Computed values

| Compound | Symmetry | Case | Functional | Remark | Result |
|---|---|---|---|---|---|
| Al2BAs3 | P3m1 | +1% biaxial strain parallel to (0001) | PBEsol on HSE06 bands + SOC | - | direction-averaged μ_e at 300 K 1462 cm² V⁻¹ s⁻¹; mean electron mobility in the plane of strain at 300 K 1847 cm² V⁻¹ s⁻¹; mobility of electrons along the normal to the strained plane at T = 300 K 692.8 cm² V⁻¹ s⁻¹; directionally averaged hole mobility at 300 K 360.4 cm² V⁻¹ s⁻¹; hole mobility at 300 K averaged over directions in the strained plane 473.6 cm² V⁻¹ s⁻¹; hole drift mobility perpendicular to the plane of strain (T = 300 K) 134.0 cm² V⁻¹ s⁻¹ |
| NbCo5 | P-62m | on the lattice of MnCo5 | DFT-PBEsol | - | near-Fermi-level density of states (DOS, window half-width ≈ 0.2 eV) 1.139 states/eV per atom; near-E_F spin polarization 1.74 %; maximum spin magnetic moment on a single atom 0.790 μB |
| CsCl-type rhodium aluminide | - | - | DFT-r2SCAN | without LO-TO splitting | maximum zone-center phonon frequency (no LO-TO splitting) 290 cm⁻¹ |
| Zr2Ti3VO2 | Imm2 | -3.6% [010] uniaxial strain | HSE12s | - | calculated bandgap 0.00 eV |